Calculated properties

crystal, system, method, remark, result
iodine-doped R3m InGaZnO4 with a dopant concentration of 1.4×10²¹ cm⁻³ (2.78% of the oxygen sites), "Ga and Zn each in their own layers, supercell of neutral dopants, dopant site with 1 Ga and 3 Zn nearest neighbors, lattice constants from undoped r2SCAN, SOC not included", TASK on r2SCAN geometries, the same calculation in HSE06 missed its lab check, "increase in the optical gap ΔEg,opt (undoped host, rigid bands, equal electron density) 1.265 eV; optical mass for the same number of electrons added to the frozen bands of the undoped host 0.476 m_0; ħω_p (unscreened, undoped host in the RBA, equal electron density) 1.99 eV"
In-site-doped InSb (F-43m) with 2.3×10²⁰ Cd atoms per cm³ (1.56% of that sublattice), "neutral dopants in a periodic supercell, lattice constants fixed at the undoped r2SCAN+rVV10 values, without SOC", r2SCAN, the same calculation in HSE06 missed its lab check, "band-filling shift of the absorption edge for as many holes in the rigid bands of the dopant-free host 0.257 eV; plasma effective mass of holes (undoped host, rigid bands, same carrier density) 0.364 m_0; unscreened Drude plasma frequency of the pure host with equivalent rigid-band hole doping 0.924 eV"
Te-site-doped CdTe (F-43m) with 9.0×10²⁰ I atoms per cm³ (6.25% of that sublattice), "neutral dopants in a periodic supercell, lattice constants fixed at the undoped r2SCAN+rVV10 values, without SOC", LAK on r2SCAN geometries, the same calculation in HSE06 missed its lab check, "increase in the optical gap ΔEg,opt (undoped host, rigid bands, equal electron density) 1.209 eV; optical mass for the same number of electrons added to the frozen bands of the undoped host 0.363 m_0; ħω_p (unscreened, undoped host in the RBA, equal electron density) 1.85 eV"
"heavily calcium-doped GaAs (F-43m, 1.4×10²¹ dopant atoms/cm³ on 6.25% of the gallium sites)", "periodic dopants in charge state q = 0, undoped lattice parameters from r2SCAN, w/o SOC", r2SCAN, the same calculation in HSE06 missed its lab check, shift of the absorption edge to higher energy 0.581 eV
"Cl-doped γ-InSe (space group R3m), 6.25% Cl on the Se sublattice, 1.1×10²¹ cm⁻³", "bulk layered compound, periodically repeated neutral dopant, 3-fold In-coordinated site in the top half of its layer along z, undoped r2SCAN+rVV10 lattice parameters, scalar-relativistic", LAK on r2SCAN+rVV10 geometries, the same calculation in HSE06 missed its lab check, "increase in the optical gap ΔEg,opt (undoped host, rigid bands, equal electron density) 0.850 eV; optical mass for the same number of electrons added to the frozen bands of the undoped host 0.416 m_0; ħω_p (unscreened, undoped host in the RBA, equal electron density) 1.88 eV"
Cd-site-doped CdTe (F-43m) with 4.5×10²⁰ Li atoms per cm³ (3.12% of that sublattice), "neutral dopants in a periodic supercell, lattice constants fixed at the undoped r2SCAN+rVV10 values, without SOC", TASK on r2SCAN geometries, the same calculation in HSE06 missed its lab check, "band-filling shift of the absorption edge for as many holes in the rigid bands of the dopant-free host 0.241 eV; plasma effective mass of holes (undoped host, rigid bands, same carrier density) 0.619 m_0; unscreened Drude plasma frequency of the pure host with equivalent rigid-band hole doping 1.00 eV"
In-site-doped InAs (F-43m) with 2.8×10²⁰ Hg atoms per cm³ (1.56% of that sublattice), "neutral dopants in a periodic supercell, lattice constants fixed at the undoped r2SCAN+rVV10 values, without SOC", TASK on r2SCAN geometries, the same calculation in HSE06 missed its lab check, "shift of the absorption edge to higher energy 0.182 eV; m*h,opt 0.475 m_0; Drude plasma frequency 0.898 eV"
Te-site-doped CdTe (F-43m) with 4.5×10²⁰ N atoms per cm³ (3.12% of that sublattice), "neutral dopants in a periodic supercell, lattice constants fixed at the undoped r2SCAN+rVV10 values, without SOC", TASK on r2SCAN geometries, the same calculation in HSE06 missed its lab check, "band-filling shift of the absorption edge for as many holes in the rigid bands of the dopant-free host 0.241 eV; plasma effective mass of holes (undoped host, rigid bands, same carrier density) 0.619 m_0; unscreened Drude plasma frequency of the pure host with equivalent rigid-band hole doping 1.00 eV"